First-principles data

| Formula | Space group | Case | Theory | Remark | Ballistic conductance G_b with E_F shifted by -0.2 eV [G₀] | Ballistic conductance G_b with E_F shifted by -0.1 eV [G₀] | Ballistic conductance G_b with E_F shifted by +0.1 eV [G₀] | Ballistic conductance G_b with E_F shifted by +0.2 eV [G₀] |
|---|---|---|---|---|---|---|---|---|
| Al₃Ir | No. 194 | unsupported nanowire of diameter 0.95 nm with its axis along [2-1-10], made, 20 atoms per repeat, as Al15Ir5, 300 K, current along the wire | PBEsol + non-self-consistent spin-orbit coupling on rescaled r²SCAN geometries | not checked against measurements | 3.25 | 3.79 | 2.96 | 2.77 |
| Nb₃Al | No. 223 | unsupported nanowire of diameter 0.92 nm with its axis along [110], made, 28 atoms per repeat, as Al7Nb21, 300 K, current along the wire | PBEsol on rescaled r²SCAN geometries | not checked against measurements; functionals differ widely on its moments | 1.83 | 1.34 | 0.674 | 1.08 |
| Al₃Ti | No. 139 | unsupported nanowire of diameter 1.33 nm with its axis along [110], made, D022 structure, 48 atoms per repeat, as Al36Ti12, 300 K, current along the wire | r2SCAN meta-GGA | not checked against measurements; magnetic here, unlike the bulk, perhaps spuriously | 5.44 | 5.03 | 4.43 | 3.88 |
| Cu₃Al | No. 59 | unsupported nanowire of diameter 0.76 nm with its axis along [100], made, with the a axis shorter than b, 16 atoms per repeat, as Al4Cu12, 300 K, current along the wire | r2SCAN meta-GGA | not checked against measurements | 7.91 | 6.11 | 5.95 | 5.86 |
| TaC | Fm-3m | free-standing 1.27 nm diameter [110] nanowire, 36 atoms per repeat, as Ta18C18, 300 K, current along the wire | PBEsol on rescaled r²SCAN geometries | not checked against measurements; functionals differ widely on its moments; its moments gain little, and may vanish with more k-points | 8.49 | 8.66 | 5.84 | 6.63 |